Computed values

crystal	symmetry	case	functional	remark	result
SiCl4 adsorbed on fluorinated β-Ga2O3(010) with 2.9 terminal and 8.7 bridging F per nm²	-	0.73 intact molecules per nm²	RPA+rSE@PBEsol//r²SCAN+rVV10	not checked against measurements; the surface is metastable, as it has a lower form; at best metastable, as a reacted form is lower in r2SCAN+rVV10	adsorption energy, defined as E(adsorbate/surface) − E(surface) − E(free adsorbate) -0.66 eV
EtSH adsorbed on bare Ni(111)	-	coverage 1.20 per nm², reacted: split into C2H5S (on Ni) and H (on Ni), 1 S-H bond opened	rev-vdW-DF2	the same calculation in r2SCAN+rVV10 missed its lab check; other products may be lower	ΔE_ads, reactive, from the gas phase (exothermic < 0) -2.34 eV
tetragonal Mo3B2	P4/mbm	structure optimized with r2SCAN	LAK + Boltzmann transport with a constant mean free path	the same calculation in r2SCAN missed its lab check	ordinary Hall coefficient R_0 at 295 K in a weak field parallel to a (negative for electron-like carriers) -1.16 ×10⁻¹⁰ m³/C; low-field ordinary Hall coefficient R_H at 295 K for B ∥ c -0.947 ×10⁻¹⁰ m³/C; directionally averaged low-field Hall coefficient R_0 at T = 295 K -1.09 ×10⁻¹⁰ m³/C
bare tungsten(110)	-	reaction HfCl4 → HfCl3* + Cl* at a full inhibitor layer of butyltrihydroxysilane (bound by Si(nBu)(OH)3 → SiC4H11O3* + ½ H2; 5.4 per nm²), surface cell area 1.48 nm², p = 10 Pa	transition-state theory on rev-vdW-DF2//r²SCAN+rVV10	not checked against measurements; from a constrained structure, not a true saddle; the final products' energy is unknown; the inhibitors move aside, over an unknown barrier; the top may be a constrained point on the way into the layer; with estimated vibrations	base-10 logarithm of the per-site net rate in s⁻¹ at 150 °C, assuming no competing reactions -40.4; base-10 logarithm of the per-site net rate in s⁻¹ at 250 °C, assuming no competing reactions -32.9; base-10 logarithm of the per-site net rate in s⁻¹ at 350 °C, assuming no competing reactions -27.8
dissociative attachment of a free electron to an isolated PdBr molecule to form Pd⁻ and Br	-	-	CCSD(T)//ωB97X-D3(BJ)	not checked against measurements; includes a large, rough spin-orbit shift	thermochemical onset at 0 K 1.87 eV
diamond cubic Si	-	Na(i) diffusion, path: the lowest for long-range travel, charge +1	r²SCAN	this method missed its lab check	pressure derivative of the migration barrier, dE_m/dP 3.5 Å³; dE_m/dε for in-plane biaxial strain, (001) plane (ε > 0 in tension) -27 meV/%; lower limit over orientations of the slope of hopping barrier versus tensile strain, uniaxial loading along [110] -51 meV/%; max. dE_m/dε over orientations (uniaxial stress ∥ [110], tensile ε > 0) 26 meV/%
NiAl	Pm-3m	B trapped at a vacancy of Ni, B next to 8 Al and 6 Ni, including the vacancy's formation, B taken from α-rhombohedral B, removed Ni referred to the pure element	PBEsol on rescaled r²SCAN geometries	not checked against measurements	energy of solution ΔE_sol (ZPE not included) 2.67 eV
a-Ga-Zn-O (cation ratio Ga:Zn = 1:2)	-	Zn atom (neighbours O at 2.01, 2.01 and 2.13 Å; nearest metal Ga at 2.68 Å; 3.33 Å from the defect) at an O vacancy holding one H (charge 0; as H on metal; the missing O was bonded to 2 Ga and 2 Zn; nearest metals Ga at 1.8 Å, Zn at 2.6 Å, Zn at 2.8 Å, Zn at 3.3 Å and Ga at 3.4 Å)	LAK on r²SCAN geometries	not checked against measurements; a learned potential made the glass; the isotropic part lacks core polarization; this form is never the stable one in HSE06	contact hyperfine coupling to the Zn-67 nucleus 248 MHz; smallest-magnitude principal component of the zinc-67 hyperfine interaction 236 MHz; principal ⁶⁷Zn HFCC (middle in magnitude) 239 MHz; ⁶⁷Zn hyperfine principal value (largest in magnitude) 269 MHz
antipolar Pbca phase of Hf0.5Zr0.5O2 with Be substituted on 9.38% of the cation sites and 4.69% of the O sites vacant for charge compensation	-	zero pressure, one Zr15Hf14Be3O61 SQS	HSE06 on r²SCAN+rVV10 geometries	not checked against measurements	HOMO offset relative to the polar orthorhombic Pca2_1 phase, with levels aligned at the anions -0.06 eV; CBM position referenced to the CBM of the polar Pca21 phase, using anion alignment -0.15 eV
the reaction CH2NH* → CHNH* + H* on Ni/Si-terminated NiSi(010) (axes b < a < c)	-	-	r²SCAN+rVV10//rev-vdW-DF2	not checked against measurements	reaction energy for separately adsorbed reactants and products 0.29 eV
monoclinic ZrO2	P21/c	S on O's site, on the O site with 3 Zr neighbours at a mean 2.09 Å, net spin 1 μB at charge +1 and 0 μB at charge 0	r²SCAN	it has rearranged away from the named sites; one charge is never the lowest (negative U); the host also self-traps holes; from an extrapolated curve; such barriers missed their lab check, and real ones can be far lower	classical barrier to hole trapping by the defect in charge state 0, from configuration-coordinate curves 0.00 eV
Cr diffusion in the Σ9 symmetric tilt grain boundary of fcc Au with (221) boundary plane and [1-10] tilt axis	-	-	r²SCAN	this method missed its lab check	migration energy of the Cr–vacancy pair on Au sites along [1-10] 0.58 eV; migration energy of the Cr–vacancy pair on Au sites along [11-4] 0.60 eV
gas-phase reaction Fe(CO)4(NMe3) → Fe(CO)3(NMe3) + CO	-	-	ωB97M-V//PBE0-D3(BJ)	this method missed its lab check; unsure, as CCSD(T) disagrees; a ground state's spin is unsure	bond dissociation enthalpy, ΔH_298 97.6 kJ/mol; G(products) − G(reactants) at 298 K and 1 bar 40 kJ/mol; G(products) − G(reactants) at 500 K and 1 bar 1 kJ/mol; G(products) − G(reactants) at 700 K and 1 bar -37 kJ/mol
the gas-phase abstraction RhH(CO)4 + OH → Rh(CO)4 + H2O	-	-	ωB97X-D3(BJ)	-	entropy of reaction at 298 K and 1 bar 11.0 J/(mol K); zero-point energy correction to the reaction enthalpy 9.4 kJ/mol
elementary step Al(CH3)2BrCl* + * → Al(CH3)2Br* + Cl* on Al3Ti(110) with Al termination	-	-	harmonic transition-state theory on rev-vdW-DF2	this method missed its lab check on barriers; an adsorbate has partly split; the path may rise further; only an estimate, as no saddle converged; further bonds break past the saddle	log10(k_rev/s⁻¹) at 300 °C, per site at unit coverages 8.0
bare Cu(111)	-	reaction [C5H4N]* + HfCp(NMe2)3 → NMe2* + [C5H4N]Hf(C5H5)(NMe2)2* (HfCp(NMe2)3 = (cyclopentadienyl)tris(dimethylamido)hafnium) at a full inhibitor layer of pyridine (bound by pyridine → C5H4N* + ½ H2; 4.7 per nm²), less one molecule per cell,, 1.48 nm² cell	rev-vdW-DF2//r²SCAN+rVV10	not checked against measurements; a surface atom is drawn up, over an unknown barrier; from a constrained structure, not a true saddle	ΔE‡ relative to the separated reactants 2.52 eV; surface reaction barrier starting from the adsorbed state 3.25 eV
polar Pca2_1 Hf0.5Zr0.5O2(001) slab between two CoSi2(110) electrodes held at the same potential	-	8-cation-layer single-domain film, chemically ordered alloy, fluorite-type CoSi2 electrodes strained to match it, atomically abrupt interfaces, cubic fluorite as the polarization reference	LDA on r²SCAN+rVV10 geometries	the same calculation in HSE06 missed its lab check	E_C − E_F at the interface that the polarisation points away from 1.32 eV; n-type Schottky barrier with polarisation pointing towards the interface 1.42 eV; depth of the valence-band maximum below the electrode Fermi level (P away from the interface) 2.71 eV; hole barrier Φ_h at the interface with positive bound polarization charge 2.61 eV
gaseous Si(NMe2)3(NEtMe)	-	name: tris(dimethylamino)(ethylmethylamino)silane	B2GP-PLYP-D3(BJ)//ωB97X-D3(BJ)	not checked against measurements	vertical IE 7.38 eV; first adiabatic ionization energy 7.21 eV
polar dissociation of an isolated GeHFCl molecule to GeHCl⁺ and F⁻ by electron impact	-	-	CCSD(T)//ωB97X-D3(BJ)	not checked against measurements	thermochemical onset at 0 K 9.89 eV
SiOC(CF3)(CHC(CF3)(O)) on Rh(211)	-	-	RPBE//rev-vdW-DF2	the same calculation in rev-vdW-DF2 missed its lab check	E_form relative to H2O, CH4, SiH4, HF and H2 gases 8.93 eV
acetylacetone (enol) adsorbed on α-cristobalite SiO2(101) with 2.4 OSiMe3 and 2.4 OH per nm²	-	coverage 0.61 per nm², intact	r²SCAN+rVV10	not checked against measurements; distant slab atoms move, so it may depend on the cell's size; one of several forms of this termination; at best metastable, as a reacted form is lower in r2SCAN+rVV10	adsorption energy, defined as E(adsorbate/surface) − E(surface) − E(free adsorbate) -0.76 eV
InGaZnO4	P2/m	N on O's site, Ga and Zn ordered in rows, charge +1, spin 1, on the O site with 2 Ga and 2 Zn at a mean 1.99 Å, about Cs symmetry	PBEsol on HSE06 geometries	such values missed their lab check; this charge is never the stable one; not corrected for spin contamination	spin-spin contribution to the zero-field splitting D 23450 MHz; magnitude of the transverse zero-field splitting from dipolar spin-spin coupling alone 1139 MHz
an isolated pair of neutral Pd and Tl atoms	-	lowest electronic state found, classical scattering by the repulsive part of the potential, Pd striking Tl at rest, by laboratory energy	scalar-relativistic r²SCAN	not checked against measurements	S_n at 152 eV 391 eV Å²; S_n at 456 eV 767 eV Å²; S_n at 1521 eV 1470 eV Å²; S_n at 4562 eV 2480 eV Å²
a-In-Ga-O (cation ratio In:Ga = 1:1)	-	O atom (neighbours Ga at 1.88 Å (which has 4 O), In at 2.06 Å (5 O), Ga at 2.17 Å (4 O); 2.84 Å from the defect) at an O vacancy holding one H (charge +1; as H on metal; the missing O was bonded to 1 In and 2 Ga; nearest metals Ga at 1.8 Å, Ga at 2.2 Å, In at 2.5 Å, Ga at 2.8 Å and In at 3.6 Å)	HSE06 on r²SCAN geometries	such values missed their lab check; a learned potential made the glass	nuclear quadrupole coupling constant C_Q of ¹⁷O 5.73 MHz; asymmetry parameter of the nuclear quadrupole interaction 0.60
O vacancy holding one H in amorphous In-Ga oxide (In:Ga = 1:2)	-	-	r²SCAN	a learned potential made the glass; not checked against measurements; the RPA puts such levels lower in energy; some of its traps are shallow in r2SCAN, and may ionise in a larger cell	σ of ε(+1/-1) over sites 0.29 eV; standard deviation of the (+1/-1) charge transition level over sites, after any downhill hop in each charge state 0.27 eV
amorphous In-Ga-Zn-O (In:Ga:Zn = 1:3:6)	-	Zn atom (neighbours O at 1.93, 2.00, 2.15 and 2.17 Å; H at 1.73 Å; nearest metal Ga at 2.74 Å; 1.73 Å from the defect) at an O vacancy holding one H (charge 0; as H on metal; the missing O was bonded to 2 Ga and 1 Zn; nearest metals Ga at 1.8 Å, Zn at 2.0 Å, Ga at 2.4 Å, Zn at 2.5 Å and Zn at 3.1 Å)	HSE06 on r²SCAN geometries	not checked against measurements; a learned potential made the glass; it may ionize in a larger cell; the isotropic part lacks core polarization; this form is never the stable one in HSE06	contact hyperfine coupling to the Zn-67 nucleus 71.4 MHz; smallest-magnitude principal component of the zinc-67 hyperfine interaction 67.2 MHz; principal ⁶⁷Zn HFCC (middle in magnitude) 67.5 MHz; ⁶⁷Zn hyperfine principal value (largest in magnitude) 79.6 MHz
the first transition state in the aqueous cleavage of the B-N bond of B(OH)2-NHBH2 (a cluster model of boron nitride) by F⁻	-	3 further explicit waters, etchant at 1 mol/L, associative path; at this point: B-F forms	ωB97M-V/SMD//B3LYP-D4	-	Wiberg bond index of the B–N bond to the leaving group 0.83; IAO charge on the central B atom 0.89 e; leaving-nitrogen IAO charge -0.83 e; B-F WBO (bond being formed) 0.25
isolated Cu adatom on Mo(110) whose top layer contains W at a fraction of 1/4	-	-	GGA-PBEsol	the same calculation in r2SCAN+rVV10 missed its lab check on metal adatoms; the added element's arrangement is assumed	E_ad, free-atom reference (negative for exothermic adsorption) -3.785 eV
CHCHCHCHCCHO* dissociation to CCHCHCHCCHO* + H* at the (211) surface of iridium	-	-	r²SCAN+rVV10//rev-vdW-DF2	not checked against measurements	reaction energy for separately adsorbed reactants and products 0.01 eV
[FeBr(H2O)5]2+ in water	-	octahedral structure, 2S + 1 = 6	ωB97M-V/SMD//B3LYP-D4 with no outer waters	-	E(HOMO) -10.642 eV; lowest unoccupied MO energy (orbital may be spatially diffuse) -2.440 eV; solvation energy from a continuum solvent model -966.2 kJ/mol; total dipole moment (COM origin) 18.38 D
cleavage of SiCl2N(CH3)2* into N(CH3)2* and SiCl2* on IrSi(011) terminated by Si (axis convention b < a < c)	-	-	optB88-vdW//rev-vdW-DF2	the same calculation in rev-vdW-DF2 missed its lab check	activation energy from the adsorbed reactant 0.50 eV
amorphous-phase Al2O3	-	reaction Al-O + NH3 → Al-NH2 + H-O of one molecule with one Al-O bond, single representative site, initially r(Al–O) = 1.82 Å, 5 O on the attacked Al, 3 Al on the leaving O, angles to the bond 118°/132°, transition state	r²SCAN+rVV10	a learned potential made the glass; other bonds change too; the attacked bond doesn't fully break	partial charge of the attacked aluminum from Bader analysis 2.49 e; Bader charge of the leaving oxygen -1.55 e; atoms-in-molecules (AIM) net charge of the molecule's nitrogen -1.53 e; atoms-in-molecules (AIM) net charge of the transferred hydrogen 0.58 e